Simulation summary

Mo((CH3)3CN)2(N(CH3)2)2 adsorbed on Si-terminated tetragonal MoSi2(112) precovered with 1.8 (CH3)3CN per nm², 1.65 nm² cell by rev-vdW-DF2 (remark: the surface itself rearranges) -> closest Mo(ads)–Si(surf) contact 2.55 angstrom, closest N(ads)–Si(surf) contact 1.78 angstrom, longest carbon-carbon bond length in the adsorbate 1.54 angstrom, longest molybdenum-nitrogen bond length in the adsorbate 2.23 angstrom, longest carbon-nitrogen bond length in the adsorbate 1.50 angstrom